The (100) surface plane of monoclinic InPS₂Se₂ (C2) (8.8 Å slab) was studied in DFT (LDA) (remark: doubtful: it includes the strain energy of another functional's geometry), where its E_surf equals 0.39 J/m^2.
Within HLE16, tetragonal In₃Hg₂Li₃Se₈ (P-4) is found to have a calculated bandgap of 1.81 eV.
orthorhombic MoTa₃AsP₃ (Amm2) was studied in DFT (LDA), where its mean density of states in a window of roughly ±0.4 eV centred on EF equals 0.328 states/eV per atom.
The neutral v(S) defect (next to 5 Ca and 1 Sr) in monoclinic Ca₄SrS₅ (C2/m) (30 atoms per supercell) was studied in HSE12, where its calculated widest DOS gap near the Fermi level EF equals 2.535 eV and its calculated E_gap (HOMO-LUMO) equals 1.246 eV.
A neutral Nb vacancy in NbV2 (Fd-3m) (24-atom cell, Nb-rich) was studied in rev-vdW-DF2 (remark: doubtful: it includes the strain energy of another functional's geometry), where its defect formation enthalpy ΔHf equals 5.30 eV.
Within PET-MAD-S 1.6+D3(BJ) (machine-learned potential), Cd2SnBr6 (C2/m) is found to have a volume of 30.6 Å^3/atom.
The Ga(Pb) defect in hexagonal Pb₃Ca₅ (P6₃/mcm) (substituted fraction x = 1/12) was studied in DFT-r2SCAN, where its lattice parameter a equals 9.402 angstrom, its lattice parameter c equals 6.879 angstrom, its average distance from the dopant site to its 11 nearest neighbors equals 3.447 angstrom and its change in average atomic volume equals -0.710 %.
Within DFT-HSE06, monoclinic CrPO₅ (Cc) is found to have a calculated widest DOS gap near the Fermi level EF of 3.395 eV, a calculated E_gap (HOMO-LUMO) of 3.395 eV and a largest local spin magnetic moment μ_spin of 0.905 μ_B.
The (010) surface plane of orthorhombic WSi₂C₃ (Imm2) (9.6 Å slab) was studied in r2SCAN+SOC, where its vacuum work function equals 5.36 eV.
Within DFT-r2SCAN, the (001) surface plane of orthorhombic Co₂TaB₄ (Immm) (12.4 Å slab) is found to have an E_surf of 2.79 J/m^2.
Within DFT-PBEsol, CsNa2TaSeS3 (Cm) is found to have an average ε∞ of 4.082 and a directionally averaged long-wavelength refractive index of 2.021.
The neutral v(F) defect (4-fold site) in trigonal PbLaCsF₆ (P3) (27 atoms per supercell) was studied in r2SCAN+rVV10, where its total magnetization of the cell equals 1 μ_B and its largest local spin magnetic moment μ_spin equals 0.121 μ_B.
rhombohedral SrBaCl₄ (R-3m) was studied in DFT-HSE06, where its calculated minimum direct band gap equals 6.801 eV.
Within HSE06+D3, a freestanding sheet of monoclinic AsS₂ (C2) (1L nanosheet) is found to have a cleavage energy Ecl of 0.19 J/m^2.
Within DFT-PBEsol, the neutral Oᵢ defect in monoclinic Ga₆N₅Sb (Pm) (24-site supercell, all Δμ = 0 relative to the elemental phases) (remark: doubtful) is found to have a defect formation enthalpy ΔHf of -1.05 eV.
monoclinic Ga₆Ag₅Mg (C2/m) was studied in DFT-r2SCAN, where its lattice parameter a equals 9.110 angstrom, its unit-cell edge length b equals 8.899 angstrom and its lattice parameter c equals 5.198 angstrom.